Computed values

harmonic transition-state theory on RPBE//rev-vdW-DF2 predicts that the surface step Rh(CH3C(O)CHC(CH2)O)(CO)2* → Rh(CO)2* + CH3C(O)CHC(CH2)O* on the Rh(100) surface has a log10 k_fwd (s⁻¹) at 200 °C of 9.3, a log10 k_fwd (s⁻¹) at 300 °C of 10.0, a log10 k_fwd (s⁻¹) at 400 °C of 10.5 and a log10 of the reverse rate coefficient in s⁻¹ per surface site at 300 °C, for unit coverages of the reacting species of 8.6.
ωB97M-V/SMD//B3LYP-D4 with 12 explicit outer waters and a learned potential's vibrations gives the aqueous conversion of [Ru(C2HO4)(H2O)5]⁺ (octahedral, singlet, ligand bound by 1 carboxyl O, protonated at carboxyl O) to [Ru(C2HO4)(H2O)4]⁺ (octahedral, singlet, ligand bound by 2 carboxyl O, protonated at carboxyl O) (balanced by liquid water; ligand, in any protonation state: oxalate) (remark: not checked against measurements; unsure by about 10 kJ/mol) a standard Gibbs energy change at 25 °C of 13.0 kJ mol⁻¹.
HISS gives a Si dangling bond (backed by three Si, a centre of the Pb family) with B in place of the Si near the interface of SiO2 on Si0.75Ge0.25(110) strained to the silicon lattice (0.8 Å from interface 2 on the Si0.75Ge0.25 side) (remark: one site in one model; not checked against measurements) a passivation reaction energy (negative if exothermic) exchanging atoms with α-rhombohedral B and Si (Fermi level at mid-gap of Si0.75Ge0.25) of 0.18 eV.
ωB97M-V/SMD//B3LYP-D4 predicts that the aqueous-phase reaction of H2O2 with the tin silicate model cluster Sn(OH)3–OSi(OH)3 that breaks the Sn–O bond but preserves the O–O bond (3 additional explicit water molecules, 1 M etchant, pathway in which the metal first binds the incoming group) (remark: this method missed its lab check; includes the metal's uptake of water; the metal may hold too few waters; forms with a further bridge, which can be much lower, were left out) has a product complex (PC) electronic energy relative to infinitely separated reactants of -95.3 kJ mol⁻¹.
DD-r²SCAN predicts that the carbon–nitrogen complex (C(O)–N(O)) in sapphire (Al2O3) (ground-state configuration in each charge state) (remark: the spin is unsure; not checked against measurements) has a charge-state +1 relaxation volume, Fermi level pinned to the valence band edge of 7.0 Å3 and a relaxation volume (charge state +1, electron reservoir at the CBM) of 15.0 Å3.
r²SCAN+rVV10 predicts that the band of the bend of CH bonded to two C and two W (mixed with the bend of CH bonded to two C and W; the 5th highest in wavenumber of 5 such; one mode per cell) at the reacting site after the step RuCp2 → Ru(C5H5)* + C5H5* on bare (110)-oriented W (lateral cell size 1.1 nm²) (remark: the product may have lower forms) has a contribution of the assigned motion to the band of 38 %.
harmonic transition-state theory on RPBE//rev-vdW-DF2 gives the reaction Ru(hfac)2(CO)2* → Ru(CF3C(O)CC(CF3)O)(hfac)(CO)2* + H* on Ru(0001) precovered with 0.6 hfac per nm² (1.59 nm² cell, hfac: hexafluoroacetylacetonate) (remark: an adsorbed state may be short-lived; may be too fast, as any rise to the separated fragments isn't counted; the reactant is unbound in this method, so this means little) a log10 k_fwd (s⁻¹) at 200 °C of 3.5, a log10 k_fwd (s⁻¹) at 300 °C of 5.2 and a log10 k_fwd (s⁻¹) at 400 °C of 6.5.
r²SCAN-D4//ωB97X-D3(BJ) predicts that the gas-phase reaction WF6 + Si(OH)(OSiH3)3 → W(OH)F5 + SiF(OSiH3)3 (second reactant: a molecular model of a lone silanol; surface modeled: silica) (remark: not checked against measurements) has a 298 K reaction enthalpy of -18.7 kJ mol⁻¹.